Calculated properties

| Formula | Symmetry | Case | Functional | Shortest chlorine-titanium distance [Å] | Shortest chlorine-aluminum distance [Å] | d(Cl–V_C) with the vacancy at the nearest ideal C site [Å] | Site-to-site distance d for the Cl jump [Å] |
|---|---|---|---|---|---|---|---|
| AlTi2C | P6_3/mmc | Cl interstitial migration, transition state (highest barrier) for 3D diffusion, Cl surrounded by 3 Ti and 3 Al, host C off its lattice positions | r2SCAN | 2.18 | 2.65 | 1.82 | 2.32 |